Computed values

We ran transition-state theory on ωB97M-V//PBE0-D3(BJ) on the gas-phase reaction SiH3(NC4H8) → SiH2 + pyrrolidine (NC4H8: pyrrolidino) (remark: not checked against measurements) and found that its log10(k∞/s⁻¹) at 200 °C is -17.4, its log10(k∞/s⁻¹) at 300 °C is -11.9 and its log10(k∞/s⁻¹) at 400 °C is -8.1.

We ran RPBE//r2SCAN+rVV10 on a full inhibitor layer of thiophene (bound by thiophene → C4H4S*) on clean W(110) surface (A = 1.48 nm², θ = 2.7 molecules nm⁻²) (remark: r2SCAN+rVV10 missed its lab check on layers' densities and losses) and found that its total reaction energy of the layer divided by its number of molecules is -2.14 eV and its reaction energy of putting back the most weakly held molecule is -1.13 eV.

When adsorbed cyclo-CH2CH2CHCHCH on the (111) surface of nickel is calculated with optB88-vdW//rev-vdW-DF2 (remark: the same calculation in rev-vdW-DF2 missed its lab check), the formation energy relative to CH4(g) and H2(g) is 4.07 eV.

We ran BEEF-vdW on rescaled rev-vdW-DF2 geometries on Ag substituting for one Rh atom at a depth of 1.8 Å in Rh(100) (remark: the same calculation in rev-vdW-DF2 missed its lab check on pure metals) and found that its Ag_Rh defect formation energy with chemical potentials from solid Ag and solid Rh is 1.17 eV and its segregation energy ΔE_seg referenced to a like site 3.7 Å beneath the surface (negative values favour this site) is 0.09 eV.

When the complexation equilibrium [Ru(HO2)(H2O)5]²⁺ + HO2⁻ ⇌ [Ru(HO2)2(H2O)4]⁺ + H2O in water (ligand, in any protonation state: peroxide) is calculated with PBE0-D3(BJ)/SMD//B3LYP-D4 with no outer waters (remark: the same calculation in ωB97M-V/SMD missed its lab check; the method's mean absolute error on like measurements is 8.8 log units), the log₁₀ K_bind (25 °C) is 23.4.

When hafnium on the titanium sublattice at the (001) stacking fault in TiSi2 [Fddd] (R = 1/4[110], b < a < c setting) is calculated with r²SCAN (remark: not checked against measurements), the segregation energy at the site closest to the fault plane (negative = bound) is -0.044 eV and the ΔE_seg (most favorable site near the fault, negative = segregation favored) is -0.063 eV.

We ran r2SCAN-D4//ωB97X-D3(BJ) on the bimolecular gas-phase addition step SiH4 + MoOCl3 → MoH(SiH3O)Cl3 (remark: not checked against measurements) and found that its activation enthalpy at 298 K relative to the separated reactants on the doublet surface is 61.0 kJ mol⁻¹.

When B on Si's site next to interstitial H in α-quartz SiO2 [P3221] (charge 0, atom: B with 3 O at 1.37 to 1.38 Å, part of the defect) is calculated with r²SCAN, the B Bader charge q (ground state) is 2.40 e.

We ran rev-vdW-DF2//PBE0-D3(BJ) on the gas-phase reaction Al(CH3)2Br → Al(CH2)Br + CH4 (remark: not checked against measurements) and found that its ΔrH(298 K) is 263.7 kJ mol⁻¹.

When wurtzite Al0.75Sc0.25N containing 8.33 at.% yttrium relative to total cations ((0001) film, in-plane biaxial strain +3%, a single quasi-random Al32Sc12Y4N48 configuration) is calculated with r²SCAN (remark: not checked against measurements), the unit-cell edge length a is 3.385 angstrom and the c-axis lattice constant is 4.865 angstrom.

We ran ωB97M-V//ωB97X-D3(BJ) on the gas-phase dissociation α-terpinene⁺ → C9H13⁺ (SMILES C[CH]C1=CC=C(C)CC1) + CH3 (parent molecule: 1-isopropyl-4-methyl-1,3-cyclohexadiene) (remark: not checked against measurements) and found that its ΔE of dissociation at 0 K is 1.84 eV.

When a surface N atom (bonded to 3 Ga, and to Mo of the adsorbate; 0.1 Å above the adsorbate-free surface's top heavy atom) beside reacted MoO2Cl2 (split into ClMoO2 (on Ga and N) and Cl (on Ga)) on clean GaN(10-10) (θ = 1.01 nm⁻²) is calculated with r2SCAN on r2SCAN+rVV10 geometries (remark: other products may be lower), the ground-state q_Bader(N) is -1.51 e and the Q_Bader of N (final state, incl. core-hole charge) is -1.30 e.